We ran r2SCAN on tetragonal Al₂Fe₂YB (P4/mmm, #123) and found that its largest sphere-integrated spin magnetisation is 1.80 Bohr magnetons and its energy of the most stable non-altermagnetic spin configuration with respect to the most stable altermagnetic one is -100 meV per magnetic atom.
When rhombohedral AuMn₂C (R3̄m, #166) is calculated with r2SCAN, the largest sphere-integrated spin magnetisation is 2.74 Bohr magnetons.
When monoclinic TcK₂I₂Cl₄ (C2/m, #12) is calculated with r2SCAN+rVV10, the largest sphere-integrated spin magnetisation is 2.08 Bohr magnetons.
When triclinic WBr₃Cl (P1̄, #2) is calculated with r2SCAN+U+rVV10, the largest sphere-integrated spin magnetisation is 1.37 Bohr magnetons.